DFT results

Formula & Space group & Case & Method & Remark & Result & observed \\
\hline
La2Zn5Sn & P21/m & Ca substituting for La (15-fold site), 1 in 8 & DFT-r2SCAN & - & DOS near EF (about ±0.4 eV) 0.439 states/eV per atom & - \\
Hf6CuTe2 & - & (10-10) film, about 13 Å thick (on the ordered crystal's own axes), with Zr for the outermost Hf & DFT-PBEsol & doubtful: the cells may be in different spin or electronic states, so their differences needn't come from the stated change & E_vac − EF 3.61 eV & - \\
In8Se & - & (100) film, about 11 Å thick, with Al for the outermost In & DFT-PBEsol & - & mean nearest-neighbor separation 2.959 Å; z_max − z_min of the atomic positions 8.735 Å; shortest interatomic distance between a substituted site and the remainder of the film 2.734 Å & - \\
SrMnSb2 & P4/nmm & Sn substituting for Sb (8-fold site), 1 in 16 & PET-OMat-S (machine-learned potential) & not the ground state & energy of substitution 0.38 eV & - \\
AlIn2NP2 (010) surface & Imm2, #44 & film thickness 7.9 Å & SevenNet-0 (machine-learned potential) & - & surface energy 0.52 J/m^2 & - \\
AlInCu2SSe3 & P1, #1 & - & DFT-r2SCAN & - & calculated largest eigenvalue gap in the neighborhood of the Fermi level 0.801 eV; calculated HOMO-LUMO energy gap ΔEHL 0.801 eV & - \\
Cu2CsCl2I (100) surface & P21/m, #11 & film thickness 21.2 Å & GAM & doubtful: it includes the strain energy of another functional's geometry & surface energy 0.13 J/m^2 & - \\
PdPtSb2 & P-3m1 & - & DFT-r2SCAN & - & lattice parameter along the a axis 4.133 Å; lattice constant c 5.619 Å & - \\
SnPt2 (100) surface & I4/mmm, #139 & film thickness 7.8 Å & HSEsol & doubtful: it includes the strain energy of another functional's geometry & surface energy 1.56 J/m^2 & - \\
Ba4Te2PS7 & Cm, #8 & middle dopant pair & DFT-HSE06 & doubtful: the reference from which the result counts may be unsound & pair interaction energy (negative = attractive) -0.964 eV & - \\
Ni2Yb & Fd-3m, #227 & neutral Ni vacancy, 24-atom simulation cell & DFT-PBEsol & - & mean outward relaxation of the nearest neighbours around the defect 0.045 Å; maximum change in position of a host atom 0.068 Å & - \\
Fe3GaGe2 & P6/mmm & neutral B interstitial, 36-atom cell & PBEsol+DMFT & - & long-time d-shell moment in the paramagnet (maximum over sites) 1.421 μB; largest equal-time local magnetic moment of any d shell 2.105 μB & - \\
ZrTi3Pt4Pd8 & I4/mmm & - & DFT-PBEsol & - & calculated band-gap energy 0.00 eV & - \\
NbRb3SeSTe2 & Cm, #8 & - & DFT-HSE06 & - & mean shortest distance from Se to any other atom 2.376 Å; mean shortest distance from S to any other atom 2.226 Å & - \\
Cd2ZrO4 & P4322 & - & MACE-MPA-0 (machine-learned potential) & - & bulk modulus 123 GPa & - \\
Ba2HgIn & Immm & - & DFT-HSE06 & - & average volume per atom 38.2 Å³ per atom & - \\
NiCoMo4W4 & P1, #1 & - & DFT-PBEsol & - & total magnetic moment per atom 0.16 μ_B/atom & - \\
AlBa3O & Pm-3m, #221 & - & DFT-PBEsol & - & Poisson's ratio (Voigt–Reuss–Hill average) 0.288; longitudinal sound speed in the polycrystalline material 3.540 km s⁻¹; isotropic aggregate VS 1.930 km s⁻¹; Debye temperature ΘD from the average sound velocity 203.6 K & - \\
Ga2In2SeTe3 & P3m1, #156 & neutral Te vacancy (site 1 of 3), pure-element reservoirs, 32-atom supercell & DFT (LDA) & doubtful: it includes the strain energy of another functional's geometry & formation energy 2.23 eV & - \\
Cu3AsS4 & P-43m, #215 & Nb at the Cu position, 1 out of 12 & DFT-HSE06 & - & DOS near EF (about ±0.4 eV) 0.190 states/eV per atom & - \\
Al3RhHf2 & R-3m, #166 & Ni at the Rh position, 1 out of 4 & DFT-r2SCAN & - & lattice parameter along the a axis 5.245 Å; lattice constant c 12.47 Å; doped-site bond distance d_avg, averaged over the 6 nearest neighbours 2.542 Å; relative change in mean atomic volume -0.803 % & - \\
indium(III) telluride & P-3m1, #164 & - & r2SCAN+D3(BJ) & - & calculated band-gap energy 0.00 eV & In2Te3 (F-43m): band gap = 1.2 eV \\
GaB2P2Sb (11-20) surface & P3m1, #156 & film thickness 7.2 Å & DFT-HSE06 & - & valence band maximum below the vacuum level 5.28 eV & - \\
ZrHfCN & P4mm, #99 & neutral antisite Zr on the Hf sublattice (next to 1 C and 5 N), pure-element reservoirs, 48-atom supercell & PET-OMat-S (machine-learned potential) & - & formation energy 0.01 eV & - \\
MgHgZn6S4Te4 & Pm & - & DFT-PBEsol & - & energy of mixing ΔE_mix (reference states: MgZn3S2Te2 and HgZn3S2Te2, both in space group R3m) -2.380 meV per atom & - \\
BiGaIn6 & P4/mmm, #123 & Hg at the In position (next to 4 Ga and 8 In), 1 out of 24 & PET-MAD-S 1.6 (machine-learned potential) & - & energy of substitution 0.04 eV & - \\
PdPt2Ca2Sr2 & R3m, #160 & - & r2SCAN+SOC & - & formation energy per atom -0.72 eV/atom & - \\
Cu2Ni3Ca & P6/mmm, #191 & Au at the Ni position, 1 out of 18 & DFT-PBEsol & - & DOS near EF (about ±0.4 eV) 0.911 states/eV per atom & - \\
Cd2BaCs2Se4 & C2/m, #12 & S at the Se position (3-fold site), 1 out of 12 & DFT-PBEsol & - & energy of substitution -0.02 eV & - \\
Hf2CsBr9 & P2/c, #13 & Te at the Br position (site 2 of 5), 1 out of 36 & SOGGA & doubtful: it includes the strain energy of another functional's geometry & energy of substitution 2.91 eV & - \\
Al3Fe8Sc & P3m1, #156 & neutral Al vacancy (next to 4 Al and 12 Fe), 36-atom simulation cell & DFT-r2SCAN & - & mean outward relaxation of the nearest neighbours around the defect 0.003 Å; maximum change in position of a host atom 0.059 Å & - \\
InPd6La2 (10-11) surface & P-3m1, #164 & film thickness 15.5 Å & DFT-HSE06 & - & DOS near EF (about ±0.2 eV) 0.253 states/eV per atom & - \\